Calculated properties

Q: What does BEEF-vdW give for the lanthanum copper cadmium phosphide LaCuCdP₂ (space group P3m1, no. 156)?
A: The ΔE_f is -0.72 eV/atom.